Calculated properties

| formula | symmetry | functional | remark | result | experiment |
|---|---|---|---|---|---|
| CuZn<sub>3</sub>InS<sub>5</sub> | P1 | DFT-r2SCAN | - | crystallographic density D<sub>x</sub> 4.39 g/cc; signed distance to the hull of all other phases (positive above) 11 meV per atom; cohesive energy of the solid 3.38 eV atom⁻¹ | - |
| CaNbO<sub>3</sub> | Pnma | DFT-r2SCAN | - | shear modulus G 82 GPa; E 214 GPa | - |
| KFeAlH<sub>6</sub> | Imma | DFT-r2SCAN | - | incompressibility 59 GPa | - |
| α-MnMoO4 | C2/m | r²SCAN+U+rVV10 | - | net spin moment 0.00 μB/atom | - |
| BaAgP | P63/mmc | DFT-r2SCAN | - | shear modulus G 36 GPa; E 88 GPa | - |
| Hf<sub>3</sub>CuGa<sub>3</sub> | C2/m | DFT-r2SCAN | - | incompressibility 137 GPa | - |
| CsAuTe | Pmma | r²SCAN+rVV10 | - | net spin moment 0.00 μB/atom | - |
| MgInF5 | C2/c | r²SCAN+rVV10 | - | net spin moment 0.00 μB/atom | - |
| Ba<sub>3</sub>In<sub>2</sub>O<sub>5</sub>F<sub>2</sub> | I4/mmm | DFT-r2SCAN | - | crystallographic density D<sub>x</sub> 6.29 g/cc; signed distance to the hull of all other phases (positive above) 10 meV per atom; cohesive energy of the solid 5.03 eV atom⁻¹ | - |
| Cr<sub>3</sub>Mn<sub>3</sub>Ni<sub>16</sub>Si<sub>7</sub> | R3m | DFT-r2SCAN | - | incompressibility 185 GPa | - |
| Fe<sub>3</sub>Co(100) surface | P4/mmm | DFT-r2SCAN | - | surface energy 2.80 J/m2 | - |
| Co<sub>2</sub>B | I4/mcm | DFT-r2SCAN | - | crystallographic density D<sub>x</sub> 8.29 g/cc; signed distance to the hull of all other phases (positive above) 8 meV per atom; cohesive energy of the solid 5.37 eV atom⁻¹; density of states at the Fermi energy 0.40 per eV per atom | density = 8100 kg/m³ |
| BeCdSi<sub>2</sub>As<sub>4</sub> | I-4 | a fit to the RPA's screening (on r²SCAN's bands) | - | range-separation parameter μ 1.22 Å⁻¹ | - |
| Ti<sub>3</sub>Zn<sub>2</sub> | I4/mmm | DFT-r2SCAN | the magnetic order is undecided | largest site-resolved magnetic moment 0.72 μ_B; volume magnetization μ<sub>0M</sub> 0.11 T; magnitude of the spin polarization at the Fermi level 10 %; energy change from FM to the most stable non-FM ordering 1 meV per magnetic atom | - |
| TaFe | R-3m | r²SCAN+DMFT at 600 K with a fixed double counting | - | smaller of the magnetic-ion shares of the valence and conduction band edge states in DMFT, taken as 0 when no gap exists or a wide band sets it 0.00 % | - |
| Fe(C<sub>4</sub>H<sub>8</sub>O<sub>2</sub>)Cl<sub>2</sub>·2H<sub>2</sub>O | P2<sub>1</sub>/c | the RPA on the spins' coupling (on r²SCAN+U's orbitals) | too small to rank the orders | FM stabilisation energy in the random-phase approximation (RPA) 0.0 meV per magnetic atom | - |
| ZnAl<sub>2</sub>Se<sub>2</sub>S<sub>2</sub> | Imma | DFT-r2SCAN | - | incompressibility 84 GPa | - |
| CrNiAs2 | P-3m1 | DFT-r2SCAN | - | incompressibility 110 GPa | - |
| MnCoGa | P3m1 | DFT-r2SCAN | - | computed band gap 0.00 eV | - |
| Li<sub>2</sub>Mn<sub>4</sub>N<sub>3</sub> | P2<sub>1</sub>/c | DFT-r2SCAN | - | largest site-resolved magnetic moment 3.11 μ_B; volume magnetization μ<sub>0M</sub> 0.00 T; magnitude of the spin polarization at the Fermi level 0.00 %; energy change from FM to the most stable non-FM ordering -298 meV per magnetic atom | - |
| Cs2Zn3SiP4 | C222 | LAK | - | atomic volume 24.7 Å^3/atom | - |
| ScCu<sub>2</sub>Si<sub>2</sub>(114) surface | I4/mmm | DFT-r2SCAN | - | vacuum work function 4.36 eV | - |
| θ-Al<sub>2</sub>O<sub>3</sub> | - | DFT-HSE06 | - | computed band gap 6.61 eV | band gap = 7.4 eV (θ) |
| KYBeF<sub>6</sub> | P2<sub>1</sub>/m | DFT-HSE06 | - | computed band gap 9.84 eV | - |